Computed values

We ran r2SCAN+U on huebnerite manganese(II) tungstate and found that its magnetic moment per atom is 0.0 Bohr magnetons per atom.

When CuCoGeO4 [Imma] is calculated with r2SCAN+U+rVV10, the enthalpy of formation is -1.4 eV per atom.

We ran r²SCAN on BaTcO3 [P63mc] and found that its bulk modulus K is 127 GPa.

We ran r2SCAN+U on Y3NiO6 [P2/m] and found that its magnetic moment per atom is 0.0 Bohr magnetons per atom.

We ran r2SCAN+rVV10 on Ta3Te5 [C2/m] and found that its enthalpy of formation is -0.4 eV per atom.

When SrHfSnS5 [P21/m] is calculated with r²SCAN, the enthalpy of formation is -1.5 eV per atom.

We ran r²SCAN on Ba2LaAg2 [R-3] and found that its enthalpy of formation is -0.2 eV per atom.

When Mn2AuGa [I4/mmm] is calculated with r²SCAN, the shear modulus G is 40 GPa and the elastic modulus is 106 GPa.

When VCrAl4 [C2] is calculated with r²SCAN, the calculated density is 3.90 g/cm³, the energy relative to competing phases is 154 meV atom⁻¹, the cohesive energy per atom is 3.90 eV per atom and the density of states at the Fermi level is 0.36 per eV per atom.

When SnWSe5 [Pca21] is calculated with r2SCAN+rVV10, the magnetic moment per atom is 0.0 Bohr magnetons per atom.

When Cu2CrO5 [C2/c] is calculated with HSE06, the largest local moment is 0.73 μ_B, the net magnetization is 0.00 T and the E(lowest non-FM order) − E(FM) is -18 meV per magnetic atom.

When KNaBa2CrRu2TaO12 [Cmme] is calculated with HSE06, the computed band-gap energy is 0.4 eV.

When the (111) surface of chalcopyrite ZnGeSb2 [I-42d] is calculated with r2SCAN+rVV10 (remark: may be polar), the surface energy is 0.8 J m-2.

When SrInO2(NO2) [P21/c] is calculated with r²SCAN, the computed band-gap energy is 2.3 eV.

When Fe2RuPdP4 [Pm] is calculated with r2SCAN+rVV10, the magnetic moment per atom is 0.0 Bohr magnetons per atom.

We ran r²SCAN on Na2In3Bi3 [P3m1] and found that its magnetic moment per atom is 0.0 Bohr magnetons per atom.